{"formula": "regular C-C bond with added 2 H near the interface of SiO2 on the polar faces of 4H-SiC (model 4)", "case": "1.1 Å into the 4H-SiC from interface 1, the Si face, (0001), of 4H-SiC against SiO2", "xc": "DFT-HSE06", "remark": "one site in one model", "maximum Hirshfeld spin moment on a single atom (C), charge state -1 [μB]": 0.53}